[r2SCAN+rVV10] orthorhombic Ag₃TiTe₄ (silver titanium telluride) (space group Cmmm): E_form = -0.25 eV per atom
[r2SCAN] orthorhombic Mg₂ZnTe₃ (magnesium zinc telluride) (space group Cmc2₁): E_form = -0.89 eV per atom